First-principles data

According to r²SCAN+rVV10, LaAuTe2 (Pm) has a formation energy of -1.10 eV per atom. According to r2SCAN, Ca2Pd4AuAs3 (P-4m2) has a formation energy of -0.70 eV per atom.